Simulation summary

At the r²SCAN+D3(BJ) level, a neutral Ar interstitial defect (Ar_{i}) in Ca-Au-Zn compound Ca4AuZn in P4/mmm (24-atom cell, from the pure elements) shows an energy of formation of 2.59 eV.
According to HSEsol, the (11-20) surface of TaAlN2 (tantalum aluminum nitride) in P3m1 (9.3 Å film) has an ionization potential of 3.49 eV.
According to r²SCAN, Cd5 Hg1 S2 Se4 in P1 has a harmonic average of the effective mass of holes over crystal directions of 0.216 m_0 and an E_mix (ref. Cd3SSe2 and Hg3SSe2, both Cc) of 4.173 meV/atom.
According to r²SCAN, Be2 S1 Se4 Zn3 in I-4m2 has a formation energy per atom of -0.89 eV/atom.
According to LDA, the (1 0 0) surface of CsAgBr2 (cesium silver bromide) in P4/nmm (10.4 Å film) has an ionization potential of 5.61 eV.
According to HSE, a neutral P-on-Ga antisite (P_{Ga}) (site 4 of 4) in Al2 Ga4 N5 P1 in Cm (36-atom cell) has a computed width of the largest electronic gap close to E_F of 0.968 eV and a computed ε(lowest unoccupied) − ε(highest occupied) of 0.968 eV.
At the mBEEF level, the (100) surface of GaB2As2Sb in Imm2 (5.3 Å film) (remark: doubtful: it includes the strain energy of another functional's geometry) shows a surface formation energy of 0.78 J m⁻².
According to rVV10, Sb substituting for Te (site 3 of 4) in NbMo2Se2Te4 in P3m1 (1 in 16) has an energy of substitution of 1.04 eV.
According to GGA-PBEsol, CaAg2Se2 (calcium silver selenide) in P-3m1 has a mean atomic volume of 22.2 A^3/atom.
At the GGA-PBEsol level, the (100) surface of Nb7Mo in I4/mmm (11.5 Å film) shows a surface formation energy of 2.40 J m⁻².
According to r²SCAN, ordered Cs0.25Rb0.75SnBi in Cm has a mass density of 5.610 g/cc, a mean nearest-neighbour distance of 3.264 Å, an a-axis length of 28.83 Å, a cell length b of 4.588 Å, a c of 7.911 Å and a β (conventional cell) of 105.9 deg.
At the vdW-DF2 level, a film with its surfaces parallel to the (0001) planes of Mn-Ga-Sn compound Mn2Ga2Sn (about 15 Å thick (on the ordered crystal's own axes), with Pb for the outermost Ga) shows an electronic DOS in a window of about ±0.2 eV centered on the Fermi energy of 0.773 states/eV per atom, a near-E_F spin polarization of -12.23 % and a maximum site-projected spin moment of 2.456 Bohr magnetons.
According to MS1, a neutral H vacancy in BaHAt in P4/nmm (24-atom cell, from the pure elements) has an energy of formation of 1.17 eV.
According to GGA-PBEsol, Cu3BiTe4 (copper bismuth telluride) in Fmm2 has a c of 12.07 Å, a mass density of 6.796 g/cc, a mean nearest-neighbour distance of 2.582 Å and an avg. distance from Bi to its 4 NNs of 2.943 Å.
According to r²SCAN, a neutral vacancy on the Ir sublattice (V_{Ir}) in Ta-Ir-Cu compound TaIr2Cu in I4/mmm (32-atom cell) has an electronic DOS in a window of about ±0.4 eV centered on the Fermi energy of 0.542 states/eV per atom.
According to HISS, the (100) surface of In6P5As in C2 (6.3 Å film) has a computed bandgap of 1.34 eV.